Calculated properties

amorphous InGaZnO4 quenched at 3 K/ps, In atom (with a share of the trapped electrons; neighbours O at 2.07, 2.14, 2.20, 2.28 and 2.43 Å; nearest metal In at 2.85 Å; 1.89 Å from the defect) at an O vacancy holding one H (charge -1; as H on metal; the missing O was bonded to 3 In; nearest metals In at 1.9 Å, In at 1.9 Å, In at 2.0 Å, Zn at 2.9 Å and Ga at 3.5 Å) / r2SCAN (remark: such values missed their lab check, which had only other elements; a learned potential made the glass; metals trap two of the electrons, and in HSE06 such forms are almost never as stable as charge +1; includes a lasting rearrangement of the glass; the sign means little, as η is near 1) / quadrupole coupling C_Q of ¹¹⁵In: 119 MHz / field-gradient asymmetry η: 0.93